DFT-PBE predicts that tetragonal ordered Hf₀.₇₅Zr₀.₂₅O₂ in #111 has a formation energy of -3.42 eV per atom.
DFT-PBE predicts that Hg5STe4 in R3m has a formation energy of -0.13 eV per atom.
PBE+D3 predicts that rhombohedral ordered Sn₀.₂₅Si₀.₂₅Ge₀.₅ in #160 (remark: doubtful: it includes the strain energy of another functional's geometry) has a formation energy of 0.10 eV per atom.
SCAN gives hexagonal intermetallic InAu₂Bi in #187 (remark: doubtful: it includes the strain energy of another functional's geometry) a formation energy of -0.18 eV per atom.
revPBE+D3(BJ) gives rhombohedral PbAl₂SnO₆ (lead aluminum tin oxide) in #146 (remark: doubtful: it includes the strain energy of another functional's geometry) a formation energy of -2.05 eV per atom.
DFT (LDA) gives rhombohedral ordered InSe₀.₅S₀.₅ in #160 (remark: doubtful: it includes the strain energy of another functional's geometry) a formation energy of -0.56 eV per atom.
DFT-PBEsol gives trigonal Sr₃Zn₆Sb₅As in #157 a formation energy of -0.49 eV per atom.
MACE-MPA-0 (machine-learned potential) predicts that CsCl-type MgPd in Pm-3m has a formation energy of -0.74 eV per atom.
optB86b-vdW predicts that orthorhombic Si₅C₃Ge₂ in #44 (remark: doubtful: it includes the strain energy of another functional's geometry) has a formation energy of 0.20 eV per atom.
DFT-PBE predicts that monoclinic MoReS₄ (molybdenum rhenium sulfide) in #6 (remark: doubtful: it includes the strain energy of another functional's geometry) has a formation energy of -0.63 eV per atom.
DFT-PBEsol gives CuMgS2 in C2/m a formation energy of -0.73 eV per atom.
DFT (LDA) gives rhombohedral AlB₃P₂As₂ in #160 a formation energy of -0.14 eV per atom.
DFT-PBEsol predicts that trigonal ordered Ta₀.₅Nb₀.₅N in #164 (remark: doubtful: it includes the strain energy of another functional's geometry) has a formation energy of -1.39 eV per atom.
DFT (r2SCAN) gives monoclinic Ga₂AlIn₃P₄As₂ in #8 a formation energy of -0.44 eV per atom.
DFT (LDA) predicts that chalcopyrite CuGaSe₂ has a formation energy of -0.39 eV per atom. When it is measured, the formation enthalpy is -316.6 kJ/mol, or -0.8203 eV/atom.
PET-OMat-S (machine-learned potential) gives PtNiCuAl3 in R3m a formation energy of -0.33 eV per atom.
DFT-PBE gives hexagonal intermetallic Be₉MgGa₂ in #189 (remark: doubtful: it includes the strain energy of another functional's geometry) a formation energy of 0.35 eV per atom.
PBEsol+D3(BJ) predicts that a two-dimensional crystal of monoclinic BiSb₃Se₂Te₄ in #8 (1 layer) (remark: doubtful: it includes the strain energy of another functional's geometry) has a formation energy of -0.09 eV per atom.
PET-OMAD-S (machine-learned potential) predicts that SnZnSe2 in R3m (remark: doubtful: it includes the strain energy of another functional's geometry) has a formation energy of -0.39 eV per atom.
PBE+D3(BJ) gives a sheet of Pt2STe in R3m (1 layer) a formation energy of -0.10 eV per atom.
DFT-PBE predicts that YInSc4AlN7 in Imm2 has a formation energy of -1.35 eV per atom.
DFT-PBEsol predicts that monoclinic Hf₂TaTiSi₈ (hafnium tantalum titanium silicide) in #6 has a formation energy of -0.58 eV per atom.
SevenNet-l3i5 (machine-learned potential) predicts that IrCo4 in C2/m has a formation energy of 0.05 eV per atom.
vdW-DF predicts that monoclinic Li₄MgZnSiGeO₈ in #6 has a formation energy of -2.44 eV per atom.